Simulation summary

rev-vdW-DF2 predicts that an ordered monolayer of the phosphonic acid C11H26NO3P (R-PO(OH)2 → RPO3H* + ½ H2, R = 11-aminoundecyl) on W(110) (clean surface) (4.72 molecules per nm², 1 per cell) (remark: this kind of calculation missed its lab check) has a z_max(molecules) − z_max(uncoated surface), excluding H atoms of 15.8 Å.
r2SCAN molecular dynamics predicts that the recoil ejection of SiH from the surface of Si–H-terminated 4H-SiC(0001) (one H on each outermost Si) (kick 50° from the outward normal at a random open azimuth to the group SiH as a whole, which has 3 Si-C bonds to the surface and whose Si lies 1.49 Å below the highest atom, 0.98 nm² cell at 0 K, one trajectory after a recoil of 14.91 eV) has a SiH restoring force (t = 105.82 fs) of 0.61 eV/Å, a SiH restoring force (t = 150.53 fs) of 0.13 eV/Å and a SiH restoring force (t = 213.66 fs) of -0.02 eV/Å.
HSE06 on r2SCAN geometries predicts that an In atom (bonded to 6 O; 2.60 Å from the defect) at interstitial H (charge -1; as a hydroxyl; nearest metals In at 2.5 Å, In at 2.6 Å, In at 2.8 Å, In at 2.9 Å and In at 3.3 Å) in In₂O₃ in the amorphous state (remark: such values missed their lab check, which had only other elements; a learned potential made the glass; it may ionize in a larger cell; metals trap two of the electrons, and in HSE06 such forms are almost never as stable as charge +1) has a ¹¹⁵In quadrupole coupling C_Q (eQV_zz/h) of -217 MHz.
DD-PBE0 on HSE06 geometries gives Fe on the Hf site in zircon-type hafnium(IV) silicate (charge 0, spin 3, about C1 symmetry, nucleus: O with 1 Si at 1.63 Å, 1 Fe at 2.11 Å and 1 Hf at 2.26 Å, 2.11 Å from the atom with the most spin) (remark: the ground state is unsure; the sign means little, as η is near 1) an oxygen-17 quadrupole coupling constant (QCC) of 3.34 MHz.